{"compound": "Ga dangling bond (backed by three N) with added Cl near the interface of SiO2 on the polar faces of GaN", "system": "0.7 Å deep in GaN, interface 1, Ga-face (0001) GaN/SiO2", "method": "TASK", "remark": "one site in one model; shallow levels aren't counted; a lower structure may be missing; the passivant also bonds to other atoms", "stable charge state across the GaN band gap [e]": 0.00}